We ran r2SCAN+rVV10 on P42/mnm RuO2(101) on P-3m1 Nd2O2Se(0001) and found that its shortest interatomic distance across the interface is 1.98 angstrom and its interfacial dipole is 1.14 eV.
We ran r2SCAN+rVV10 on the D0a Cu3Al(100)/tetragonal BaAu2O4(110) interface and found that its shortest interatomic distance across the interface is 1.75 angstrom and its interfacial dipole is 0.0474 eV.
We ran r2SCAN+rVV10 on the face-centered cubic Pb(110)/pyrochlore-type La2Zr2O7(110) interface and found that its shortest interatomic distance across the interface is 2.36 angstrom and its interfacial dipole is 1.12 eV.
When P-6m2 MoP(10-10) on I-42d CdSnP2(110) is calculated with r2SCAN+rVV10, the shortest interatomic distance across the interface is 2.17 angstrom and the interfacial dipole is 0.923 eV.
When the trigonal PtSe2(0001)/cubic BP(111)B interface is calculated with r2SCAN+rVV10, the shortest interatomic distance across the interface is 3.17 angstrom and the interfacial dipole is -0.687 eV.
When Fddd TiSi2(111) on Fm-3m BaO(100) is calculated with r2SCAN+rVV10, the shortest interatomic distance across the interface is 1.72 angstrom and the interfacial dipole is 3.29 eV.
When the cubic HfN(100)/emplectite BiCuS2(001) interface is calculated with r2SCAN+rVV10, the shortest interatomic distance across the interface is 2.24 angstrom and the interfacial dipole is -2.89 eV.
When the orthorhombic Bi2MoO6(100)/orthorhombic SrBi2Ta2O9(100) interface is calculated with r2SCAN+rVV10, the shortest interatomic distance across the interface is 1.84 angstrom and the interfacial dipole is -0.444 eV.
When Fdd2 Ag2O3(010) on R-3c LaAlO3(01-12) is calculated with r2SCAN+rVV10, the shortest interatomic distance across the interface is 2.03 angstrom.
We ran r2SCAN+rVV10 on the cubic ScAl3(110)/orthorhombic LaLuO3(100) interface and found that its shortest interatomic distance across the interface is 1.96 angstrom and its interfacial dipole is 0.766 eV.
When Pm-3m ZrIr3(110) on Pnma SrTa2O6(100) is calculated with r2SCAN+rVV10, the shortest interatomic distance across the interface is 2.09 angstrom and the interfacial dipole is 0.696 eV.
When the CuAu-I-type MnPt(110)/cubic CdTe(110) interface is calculated with r2SCAN+rVV10, the shortest interatomic distance across the interface is 2.66 angstrom and the interfacial dipole is 0.411 eV.
We ran r2SCAN+rVV10 on the cubic YZn(100)/rhombohedral InSe(0001) interface, coincidence cell 2 and found that its shortest interatomic distance across the interface is 2.75 angstrom and its interfacial dipole is -1.86 eV.
When the hexagonal Co(0001)/cubic GaP(111)B interface is calculated with r2SCAN+rVV10, the shortest interatomic distance across the interface is 2.18 angstrom and the interfacial dipole is -0.726 eV.
We ran r2SCAN+rVV10 on Fm-3m NbN(100) on P-3m1 Hf2N2S(0001) and found that its shortest interatomic distance across the interface is 2.20 angstrom and its interfacial dipole is -1.10 eV.
When the body-centered cubic Nb(100)/tetragonal Ca4As2O(001) interface is calculated with r2SCAN+rVV10, the shortest interatomic distance across the interface is 3.03 angstrom and the interfacial dipole is 1.99 eV.
We ran r2SCAN+rVV10 on Fm-3m Au(111) on P63/m Si3N4(0001), fit 2 and found that its shortest interatomic distance across the interface is 2.21 angstrom and its interfacial dipole is -0.309 eV.
When the rhombohedral Ni3Se2(10-11)/orthorhombic P(010) interface is calculated with r2SCAN+rVV10, the shortest interatomic distance across the interface is 2.13 angstrom and the interfacial dipole is -0.0238 eV.
We ran r2SCAN+rVV10 on Fm-3m Fe3Si(111) on R-3m NiCl2(0001) and found that its shortest interatomic distance across the interface is 2.34 angstrom and its interfacial dipole is -1.26 eV.
We ran r2SCAN+rVV10 on the orthorhombic Zr3AlN(010)/yellow TlI(010) interface and found that its shortest interatomic distance across the interface is 2.96 angstrom and its interfacial dipole is 0.170 eV.
We ran r2SCAN+rVV10 on the cubic LaSb(100)/cubic BaS(100) interface, coincidence cell 2 and found that its shortest interatomic distance across the interface is 3.00 angstrom and its interfacial dipole is 0.810 eV.
When the cubic Laves phase NdMg2(100)/cubic ZnSe2(100) interface is calculated with r2SCAN+rVV10, the shortest interatomic distance across the interface is 2.58 angstrom and the interfacial dipole is -1.76 eV.
When the oP10-CrB4(101)/orthorhombic BaCO3(101) interface is calculated with r2SCAN+rVV10, the shortest interatomic distance across the interface is 1.53 angstrom and the interfacial dipole is 2.39 eV.
When the 3C-Ag(111)/cuprite Cu2O(111) interface is calculated with r2SCAN+rVV10, the shortest interatomic distance across the interface is 2.22 angstrom and the interfacial dipole is -0.314 eV.
We ran r2SCAN+rVV10 on Cmcm TiSi2(010) on R-3c Ga2O3(0001) and found that its shortest interatomic distance across the interface is 2.14 angstrom and its interfacial dipole is -0.257 eV.
We ran r2SCAN+rVV10 on the tetragonal WSi2(101)/orthorhombic Pb2OClF(001) interface, coincidence cell 4 and found that its shortest interatomic distance across the interface is 1.68 angstrom and its interfacial dipole is 0.620 eV.
We ran r2SCAN+rVV10 on the hexagonal Mg(10-10)/monoclinic Zn3Mo2O9(001) interface and found that its shortest interatomic distance across the interface is 1.90 angstrom and its interfacial dipole is -0.623 eV.
We ran r2SCAN+rVV10 on the face-centered cubic Pb(100)/tetragonal PrOCl(001) interface and found that its shortest interatomic distance across the interface is 3.48 angstrom and its interfacial dipole is 0.0765 eV.
When the hexagonal MoP(0001)/hexagonal CuAlO2(10-10) interface is calculated with r2SCAN+rVV10, the shortest interatomic distance across the interface is 2.02 angstrom and the interfacial dipole is -0.417 eV.
When the cubic NiAl(110)/orthorhombic Te2SO7(110) interface is calculated with r2SCAN+rVV10, the shortest interatomic distance across the interface is 1.80 angstrom and the interfacial dipole is -0.922 eV.
When the cubic TiN(100)/α-GaGeTe(0001) interface is calculated with r2SCAN+rVV10, the shortest interatomic distance across the interface is 3.23 angstrom and the interfacial dipole is -1.07 eV.
When Fm-3m Cu(111) on P-3m1 SrMg2Sb2(10-11) is calculated with r2SCAN+rVV10, the shortest interatomic distance across the interface is 2.49 angstrom and the interfacial dipole is 1.70 eV.